Calculated properties

optB88-vdW predicts that the (010) surface plane of orthorhombic Hf₂ZrIn₃ [Cmmm] (6.6 Å film) has a density of states within about 0.2 eV of the Fermi level of 1.071 states/eV per atom.

AM05 gives a Ta-on-Hf substitution in monoclinic CaY₂HfAs₄ [P2/m] (1 in 4) (remark: doubtful: it includes the strain energy of another functional's geometry) a substitution energy of 1.8 eV.

N12 gives orthorhombic La₃Al₂Sn₂ [Immm] a theoretical band gap of 0.0 eV.

mBEEF predicts that the (001) surface plane of tetragonal ScMnSi [P4/nmm] (13.3 Å film) has a magnetic moment of 0.7 μB/atom.

BLYP predicts that the (010) surface plane of orthorhombic FrLi₂As [Pmmn] (7.0 Å film) has a theoretical smallest direct gap of 0.703 eV.

PBE0@PBE gives a neutral W vacancy (next to 3 S and 3 Se) in a sheet of W2SnS4Se2 (27-atom cell) a theoretical widest gap near the Fermi level of 1.553 eV and a theoretical gap between filled and empty levels of 1.553 eV.

DFT (PBEsol) predicts that the (110) surface of Y2IrIn [P4/mmm] (4.9 Å film) has a surface energy of 1.1 J/m2.

DFT (PBEsol) predicts that a (110) slab of Y₃Au₂Zn (about 13 Å thick, with Li for the outermost Au) has a work function of 3.5 eV.